{"compound": "Hg2MnTh6", "space_group": "P-62m", "method": "r2SCAN meta-GGA", "ΔEf [eV atom⁻¹]": -0.10}
{"compound": "ZnNi9O10", "space_group": "P-1", "method": "r²SCAN+U, at 300 K with vibrations", "atomic volume at 300 K with phonon contributions (r2SCAN+U) [Å³ per atom]": 9.33}
{"compound": "PtCs2S2", "space_group": "Immm", "method": "strained cells' levels (r²SCAN, without spin-orbit coupling)", "deformation potential Ξ of the conduction band [eV]": 2.0}
{"compound": "V2Si2O7", "space_group": "P-1", "method": "r²SCAN+rVV10", "crystal density [g/cm3]": 3.81, "decomposition energy ΔEd (compound minus competing phases) [meV/atom]": 56, "E_coh per atom [eV atom⁻¹]": 6.43}
{"compound": "ZnSnBi2", "space_group": "I-42d", "method": "r²SCAN+rVV10", "light transmittance τv of a layer of thickness 10 nm under daylight illumination [%]": 31, "localised surface plasmon Q factor (−ε1/ε2) for 633 nm light": 0.00, "reflectance (633 nm) [%]": 40, "polarization-dependent reflectance difference (633 nm) [points]": 2, "a* − b*": 1.0}
{"compound": "InNi2Dy", "space_group": "Pmma", "method": "r²SCAN+rVV10", "modulus of rigidity (G) [GPa]": 51, "elastic modulus [GPa]": 132}
{"compound": "Mn3Ni2O8", "space_group": "C2/m", "method": "PBEsol, at 300 K with vibrations", "mean atomic volume at T = 300 K from the PBEsol functional with lattice vibrations [Å³ per atom]": 9.56}
{"compound": "Ni15MnGe4", "space_group": "P4/mmm", "method": "r2SCAN meta-GGA", "modulus of rigidity (G) [GPa]": 98, "elastic modulus [GPa]": 255}
{"compound": "Bi2SnSr2", "space_group": "P4/mbm", "method": "r²SCAN+rVV10", "volume per atom [Å³ per atom]": 34.2}
{"compound": "AlAu4Cu5(10-2) surface", "space_group": "P-1", "method": "r2SCAN meta-GGA", "work function φ [eV]": 4.94}
{"compound": "IrTh3Se2", "space_group": "Immm", "method": "r2SCAN meta-GGA", "calculated bandgap energy [eV]": 0.00}
{"compound": "Bi2CaO6", "space_group": "P-31m", "method": "r2SCAN meta-GGA", "volume per atom [Å³ per atom]": 14.7}
{"compound": "Cu3Zr4", "space_group": "I4/mmm", "method": "r2SCAN meta-GGA", "phonon contribution to the resistivity at T = 300 K along the best-conducting axis [μΩ·cm]": 34.54}
{"compound": "NaGe3P3", "space_group": "Pmc2_1", "method": "r²SCAN, quasi-harmonic to first order", "mean linear thermal expansion coefficient at 300 K from r2SCAN [ppm/K]": 14.3, "r2SCAN-calculated mean Grüneisen constant at 300 K": 0.77, "thermal pressure coefficient αK_T at 300 K calculated with r²SCAN [MPa/K]": 1.26, "r2SCAN lattice thermal expansion coefficient (1/a)(da/dT) at 300 K [ppm/K]": 6.9, "r2SCAN b-axis CTE at 300 K [ppm/K]": 19.8, "c-axis CTE at 300 K (r2SCAN) [ppm/K]": 16.1}
{"compound": "SnVTiC", "space_group": "P6_3mc", "method": "r²SCAN+rVV10", "calculated bandgap energy [eV]": 0.00}
{"compound": "MgAg2GeO4", "space_group": "Pc", "system": "temperature: 300", "method": "r2SCAN meta-GGA", "c-axis lattice thermal conductivity at 300 K from the Boltzmann transport equation with r2SCAN [W m-1 K-1]": 0.80}
{"compound": "Pb6WO12B2", "space_group": "Cmcm", "method": "G0W0 with spin-orbit coupling", "calculated bandgap energy [eV]": 3.70}
{"compound": "Sn3GaBa4", "space_group": "Pmm2", "method": "r2SCAN meta-GGA", "bulk modulus B0 [GPa]": 29}
{"compound": "CuV12Ge3", "space_group": "Pmmm", "method": "r2SCAN meta-GGA", "crystal density [g/cm3]": 6.97, "decomposition energy ΔEd (compound minus competing phases) [meV/atom]": 22, "E_coh per atom [eV atom⁻¹]": 4.75, "N(EF) [per eV per atom]": 1.07}
{"compound": "GaLiSe2", "space_group": "I-42d", "method": "Boltzmann equation in r²SCAN", "r2SCAN BTE coherent share of κ_lat at 300 K [%]": 1.24, "κL,max/κL,min at 300 K (r2SCAN, BTE)": 1.46, "κ_lat along the lowest-conductivity axis (T = 300 K, BTE, r²SCAN) [W m-1 K-1]": 9.23, "mean phonon Γ/ω at 300 K (r2SCAN BTE) [%]": 0.93, "r²SCAN-calculated mean κph at 300 K [W m-1 K-1]": 10.64}
{"compound": "EuY2O4", "space_group": "Fd-3m", "system": "(111) surface", "method": "r2SCAN meta-GGA", "surface energy γ [J/m2]": 1.18}
{"compound": "PdLi", "space_group": "P-6m2", "method": "phonons alone in r²SCAN, at 300 K", "electron λ_mfp (300 K, r2SCAN, any SOC correction applied) [nm]": 41.9, "ρph(300 K) from r2SCAN with any SOC correction [μΩ·cm]": 3.00}
{"compound": "wurtz-stannite HgCu2SiS4", "method": "r2SCAN meta-GGA", "ΔEf [eV atom⁻¹]": -0.50}
{"compound": "Ca2ZrO4", "space_group": "Pbam", "method": "r2SCAN meta-GGA", "crystal density [g/cm3]": 4.23, "decomposition energy ΔEd (compound minus competing phases) [meV/atom]": -7, "E_coh per atom [eV atom⁻¹]": 6.52}